Calculated properties

Compound, Space group, System, Method, Undoped Seebeck coefficient at 300 K on which both scattering models agree [μV K⁻¹]
Sn3Ge, Pmn21, "temperature: 300, bands: hse06", "derived from Boltzmann transport at a constant relaxation time (r2SCAN's bands fitted to HSE06's, with spin-orbit coupling), and from Boltzmann transport with scattering in proportion to the density of states (r2SCAN's bands fitted to HSE06's, with spin-orbit coupling)", -29